DFT results

Crystal & Symmetry & Theory & Remark & Result \\
\hline
hexagonal ZrVN$_{2}$ (zirconium vanadium nitride) & P$\bar{6}$ & HSE & doubtful: it includes the strain energy of another functional's geometry & enthalpy of formation -1.2 eV per atom \\
Be2Cd2S3Te & R3m & r²SCAN & - & CBM effective mass 0.23 m_0 \\
cubic ordered Al$_{0.25}$In$_{0.75}$Sb & P$\bar{4}$3m & r²SCAN & - & highest Gamma-point phonon wavenumber of the calculated cell 291.1 cm-1; alloy formation enthalpy from the F$\bar{4}$3m parent compounds InSb and AlSb 6.179 meV/atom \\
TaAu & P4/mmm & WC & - & DOS near E$_{F}$ (about ±0.2 eV) 0.705 states/eV per atom; average Fermi velocity 6.062 10⁵ m/s \\